HSE06 run on Sc-Pd-Ga compound Sc3PdGa2, (101) thin film, roughly 9 Å in thickness, a {310} face of the cubic parent, outermost gallium substituted with indium finished: calculated band gap Eg = 0.00 eV
MS-PBEl run on L12 PtCu3, substitutional molybdenum impurity at the copper site, site fraction 1/24 finished: mean density of states in a window of roughly ±0.4 eV centred on EF = 0.409 states/eV per atom
N12 run on elpasolite Cs2KCuF6 finished: maximum site-projected spin moment = 1.013 μ_B
HSE06 run on Mg2IrSi2 (magnesium iridium silicide) (P4/mbm), neutral iridium self-interstitial, 40-atom supercell, referenced to the pure elements (remark: doubtful: it includes the strain energy of another functional's geometry) finished: E_form = -0.41 eV
PET-OMat-S (machine-learned potential) run on Rb2CoI4 (rubidium cobalt iodide) (P2_1/m), neutral iodine-site vacancy (site 1 of 3), 28-atom supercell, referenced to the pure elements finished: E_form = 1.52 eV
r2SCAN run on HfCo4Ge6 (I-42m), Zn substituting for Ge (site 1 of 2), 1 in 18 finished: substitution energy E_sub = -0.28 eV
r2SCAN run on BeZnTe2 (Pmc21), neutral Zn-on-Te antisite (site 1 of 2), 32-atom cell, from the pure elements finished: E_form = 4.21 eV
r2SCAN run on CsRbAg6Te4 (cesium rubidium silver telluride) (C2/m) finished: volume per atom = 38.0 Å³/atom
r2SCAN run on Ca3NiAl3Si2 (calcium nickel aluminum silicide) (P-62m), (10-10)-oriented surface, d_slab = 17.7 Å finished: nearest-neighbor distance averaged over all atoms = 2.720 angstrom, slab thickness between the outermost nuclei = 16.93 angstrom, minimum distance between any two atoms = 2.629 angstrom
PBEsol run on TbNi2Ge2 (terbium nickel germanide) (I4/mmm) finished: volume per atom = 15.6 Å³/atom
PBEsol run on Zr6MoRh (I4/mmm), (100) surface, 4.6 Å film finished: E_vac − EF = 3.93 eV
r2SCAN run on YScHf2P4 (yttrium scandium hafnium phosphide) (P2/m), neutral scandium-site vacancy, supercell of 32 atoms finished: mean radial shift ⟨Δr⟩ of the defect's first neighbours (negative if inward) = 0.025 angstrom, maximum change in position of a host atom = 0.043 angstrom
HSE06 run on Zr-Fe-Co compound Zr6FeCo5 (Cmmm), (010)-oriented surface, d_slab = 20.0 Å finished: E_vac − EF = 3.89 eV
TM run on YSc2PtGa3Ge2 (Amm2), neutral interstitial hydrogen, 36-atom supercell, referenced to the pure elements (remark: doubtful: it includes the strain energy of another functional's geometry) finished: E_form = 0.31 eV
HSE06 run on Ti2Pt2In, (100) film, about 7 Å thick (on the ordered crystal's own axes) finished: mean density of states in a window of roughly ±0.2 eV centred on EF = 0.579 states/eV per atom
optPBE-vdW run on Ru-Co-Ni compound RuCo2Ni2 (C2/m), (100)-oriented surface, d_slab = 3.6 Å (remark: doubtful: it includes the strain energy of another functional's geometry) finished: surface energy per unit area = 2.37 J m-2
SevenNet-0 (machine-learned potential) run on RhAg2F8 (rhodium silver fluoride) (C2/m), (100)-oriented surface, d_slab = 9.6 Å finished: surface energy per unit area = 0.18 J m-2
N12 run on orthorhombic Ba2SiO4 (Pnma), substitutional selenium impurity at the silicon site, site fraction 1/4 finished: calculated largest energy gap near the Fermi level = 3.189 eV, calculated highest occupied to lowest unoccupied eigenvalue gap = 3.189 eV
PBEsol run on KNaMnH6 (potassium sodium manganese hydride) (F-43m) finished: GH = 9.25 GPa, Hill Young's modulus EH = 23.65 GPa, highest phonon frequency at q = 0 for the cell used in the calculation = 1716 1/cm, maximum site-projected spin moment = 3.039 μ_B, Poisson's ratio (Hill) = 0.279, polycrystalline longitudinal elastic wave velocity vl = 4.116 km/s
r2SCAN+rVV10+SOC run on Y-Rh-Zn compound YRh2Zn3 (P6/mmm), neutral yttrium-site vacancy, supercell of 36 atoms finished: mean density of states in a window of roughly ±0.4 eV centred on EF = 0.549 states/eV per atom
PBEsol run on Ba3Ge2Te6 (I4/mmm) finished: a-axis lattice constant = 5.392 angstrom, cell length c = 27.42 angstrom
PBEsol run on (11-20) KAsF6 surface (R-3m), d_slab = 7.5 Å finished: VBM depth below vacuum = 9.59 eV
r2SCAN run on Cr-Ir-Rh compound CrIr2Rh (I-4m2), neutral iridium-site vacancy (site 1 of 2), supercell of 32 atoms (remark: doubtful) finished: net magnetic moment of the simulation cell (spin only) = 15.98 μ_B
rVV10 run on HfPtSe2Te2 (P-3m1), substitutional sulfur impurity at the tellurium site, site fraction 1/8 finished: mean density of states in a window of roughly ±0.4 eV centred on EF = 0.212 states/eV per atom
DD-r2SCANH run on ScInN2 (scandium indium nitride) (Pm) finished: calculated largest energy gap near the Fermi level = 2.601 eV, calculated highest occupied to lowest unoccupied eigenvalue gap = 2.601 eV
HSE03 run on TaPdNiTe3 (tantalum palladium nickel telluride), neutral tantalum-site vacancy in a sheet, supercell of 36 atoms finished: mean density of states in a window of roughly ±0.4 eV centred on EF = 0.410 states/eV per atom
GAM run on Hf2Ta2S5Se3 (P3m1), neutral selenium-site vacancy (site 1 of 3), supercell of 36 atoms (remark: doubtful: the cell's symmetry or starting geometry may have kept it from a lower structure) finished: mean density of states in a window of roughly ±0.4 eV centred on EF = 0.482 states/eV per atom
HSE06 run on Sb4SiSe2S6 (R3m) finished: strong-absorption edge at α = 10 × 10⁴ cm⁻¹ = 2.341 eV, reflectance R at λ = 589 nm = 32.93 %, refractive index at 589 nm = 3.677, k (589 nm) = 0.235, refractive index at 193 nm = 1.634, k (193 nm) = 2.004
optB88-vdW run on Co-Pt-Ni compound CoPtNi2 (I4/mmm), (100)-oriented surface, d_slab = 7.2 Å (remark: doubtful: it includes the strain energy of another functional's geometry) finished: surface energy per unit area = 2.48 J m-2
r2SCAN+SOC run on CaZnSn (F-43m), neutral Zn vacancy, 24-atom cell finished: mean density of states in a window of roughly ±0.4 eV centred on EF = 0.250 states/eV per atom
HSE06 run on SrRh2Ga2 (I4/mmm) finished: calculated band gap Eg = 0.00 eV
HSE06 run on In3GaAs4 (indium gallium arsenide) (P-4m2), neutral arsenic self-interstitial, supercell of 32 atoms (remark: doubtful) finished: net magnetic moment of the simulation cell (spin only) = 1 μ_B